According to PBE+D3, Mg3Zn5S4Se4 [Pm] has an electron effective mass of 0.16 electron masses.

According to AM05, InAl5Sb6 [P31m] (-2.4% biaxial strain in the (10-10) plane) has a volume of 30 Å³ per atom.

At the r2SCAN level, Mg3ZnO4 [Cmmm] (remark: doubtful: it includes the strain energy of another functional's geometry) shows an energy relative to the R-3m structure of -2.31 meV/atom.

According to PBE, CsInCl4 [P42/nmc] has a hole mass (harmonic mean over directions) of 5.097 m_e.

At the TPSS level, Ti2CoCu [No. 6] (on the lattice of Zr2CoCu) shows a density of states within about 0.2 eV of the Fermi level of 1.109 states/eV per atom and a mean Fermi velocity of 1.796 10⁵ m/s.

According to PBEsol, TiNi [No. 187] has a density of states within about 0.2 eV of the Fermi level of 1.363 states/eV per atom and a mean Fermi velocity of 2.176 10⁵ m/s.

At the PBE+D3(BJ) level, Nb2SeTe3 [No. 156] shows a volume of 24 Å³ per atom.

According to HSE06, a sheet of ScGe2SbSe5 (+3% biaxial strain in its plane) (remark: doubtful) has an ionization energy of 5.5 eV.